Simulation summary

Crystal; Symmetry; System; Method; Result
K4ZnAs2; R-3m; at 300 K; r²SCAN+rVV10; "cubic forces at classical thermal displacements percent of harmonic 27; four phonon percent of heat carrying phonons scattering 11; tunnelling percent of conductivity 9"
TaVO4; No. 65; -; r²SCAN+U and HSE06; "strongest infrared line 306 cm-1; strongest infrared line's intensity 2362 km/mol; total infrared intensity 8900 km/mol; highest polar longitudinal frequency 829 cm-1"